{"formula": "M-type GdTaO4", "sg": "C2/c", "case": "V substituting for Ta, 1 in 4", "xc": "GGA-PBEsol", "ΔE_sub [eV]": 1.9}
{"formula": "monoclinic ZrTi₂TaN₄", "sg": "P2/m", "case": "O atom occupying a N lattice site (O_N) (next to 2 Ta, 3 Ti and 1 Zr), on 1 of 16 sublattice sites", "xc": "SevenNet-0 (machine-learned potential)", "ΔE_sub [eV]": -1.1}